First-principles data

Calculations on Al3HfIr3Mg3Zr2 in Imm2 with DFT-LDA (remark: doubtful: it includes the strain energy of another functional's geometry) yield an energy of mixing from MgZrIrAl and MgHfIrAl in the F-43m structure of -0.130 meV/atom.